Simulation summary

Calculations on scandium indium telluride (Sc₂InTe) (R3m) (cell parameters taken from Sc₂InSe) with r2SCAN yield a resistivity times mean free path, ρλ (along c) of 29.66 10⁻¹⁶ Ω m².

Calculations on La2Cu2SbP (P-6m2) (on the lattice of La2Pt2SbP) with PBEsol yield a resistivity times mean free path, ρλ (along c) of 21.43 10⁻¹⁶ Ω m².